First-principles data

Within HISS, Ga3N2P (#119) is found to have a calculated Eg^dir of 1.480 eV. Within vdW-DF3-opt1, YScO3 (yttrium scandate) (#74) (pressure: 10 GPa) is found to have a calculated Eg^dir of 3.808 eV. Cs3NaS (Pm-3m) was studied in HSE, where its calculated Eg^dir equals 0.937 eV. Within v2-sregTM, C3N6Y2 (#12) (biaxial ε∥ = -3%, (001) plane) is found to have a calculated Eg^dir of 2.531 eV.